We ran r²SCAN on YNi2GeSi (space group I4mm) and found that its bare Drude plasma energy is 4.96 eV, its minimum Drude plasma frequency over polarization directions is 4.49 eV, its energy of the lowest plasmon mode is 16.38 eV, its −ε$_{1}$/ε$_{2}$ at 633 nm is 0.06, its total solar absorptance of an opaque surface is 44 % and its luminous transmittance T$_{lum}$ for a 10 nm thin film is 41 %.
We ran r²SCAN on CaInPt$_{2}$Si (space group P4/nmm) and found that its bare Drude plasma energy is 5.10 eV, its minimum Drude plasma frequency over polarization directions is 4.22 eV, its energy of the lowest plasmon mode is 14.14 eV, its −ε$_{1}$/ε$_{2}$ at 633 nm is 0.74, its total solar absorptance of an opaque surface is 33 % and its luminous transmittance T$_{lum}$ for a 10 nm thin film is 38 %.
When Cu$_{3}$MgP$_{2}$ (space group C2/m) is calculated with r²SCAN, the bare Drude plasma energy is 3.23 eV, the minimum Drude plasma frequency over polarization directions is 2.99 eV, the energy of the lowest plasmon mode is 17.79 eV, the total solar absorptance of an opaque surface is 56 %, the luminous transmittance T$_{lum}$ for a 10 nm thin film is 29 % and the width of the energy range where the principal components of Re ε differ in sign is 0.00 eV.
When SrSn2Sb (space group P4/mmm) is calculated with r2SCAN+rVV10, the bare Drude plasma energy is 6.91 eV, the minimum Drude plasma frequency over polarization directions is 6.05 eV, the energy of the lowest plasmon mode is 13.36 eV, the −ε$_{1}$/ε$_{2}$ at 633 nm is 1.3, the total solar absorptance of an opaque surface is 21 % and the luminous transmittance T$_{lum}$ for a 10 nm thin film is 21 %.
We ran r²SCAN on LaTiPt2Al (space group I-4m2) and found that its bare Drude plasma energy is 3.02 eV, its minimum Drude plasma frequency over polarization directions is 1.69 eV, its energy of the lowest plasmon mode is 13.58 eV, its total solar absorptance of an opaque surface is 43 %, its luminous transmittance T$_{lum}$ for a 10 nm thin film is 24 % and its width of the energy range where the principal components of Re ε differ in sign is 0.00 eV.
When Ga$_{4}$MgPd$_{2}$ (space group P4$_{2}$/mnm) is calculated with r²SCAN, the bare Drude plasma energy is 4.89 eV, the minimum Drude plasma frequency over polarization directions is 4.81 eV, the energy of the lowest plasmon mode is 14.13 eV, the −ε$_{1}$/ε$_{2}$ at 633 nm is 0.24, the total solar absorptance of an opaque surface is 33 % and the luminous transmittance T$_{lum}$ for a 10 nm thin film is 14 %.
We ran r2SCAN+U on Ba$_{2}$FeO$_{6}$Sn (space group Fm-3m) and found that its bare Drude plasma energy is 1.73 eV, its energy of the lowest plasmon mode is 1.89 eV, its spectral width of the transmission window above the plasmon is 0.00 eV, its total solar absorptance of an opaque surface is 73 %, its luminous transmittance T$_{lum}$ for a 10 nm thin film is 94 % and its average interband contribution to Im(ε) in the 800–2500 nm range is 8.3.
When CuPd$_{4}$Sb (space group C2/m) is calculated with r²SCAN, the bare Drude plasma energy is 5.56 eV, the minimum Drude plasma frequency over polarization directions is 4.63 eV, the −ε$_{1}$/ε$_{2}$ at 633 nm is 0.50, the total solar absorptance of an opaque surface is 33 %, the luminous transmittance T$_{lum}$ for a 10 nm thin film is 29 % and the width of the energy range where the principal components of Re ε differ in sign is 0.00 eV.